Calculated properties

Formula; Symmetry; System; Functional; Result
monoclinic hafnium(IV) oxide; P21/c; Ca_Hf–H_i; r²SCAN; metastable (2-/3-) defect level above the top of the valence band 2.59 eV
MgHgSe2; R3m; neutral V_Hg defect, mercury chemical potential at its upper limit; r2SCAN+rVV10; total magnetic moment change ΔM 0.0 μB